Computed values

r²SCAN predicts that the aluminum–hydrogen complex (Al(Si)–H(i)) in 4H-SiC (most favourable atomic arrangement for each defect charge) (remark: the pair may not be bound; not checked against measurements) has a lowest of the three principal elastic dipole components, charge -2, Fermi level pinned to the VBM (positive = lattice dilation) of 5.2 eV, a middle eigenvalue of the elastic dipole tensor, charge state -2, E_F at the valence band maximum (positive for lattice expansion) of 6.1 eV and a P_max(q = -2, E_F = E_VBM), largest eigenvalue of the elastic dipole tensor (positive = expansion) of 16.6 eV.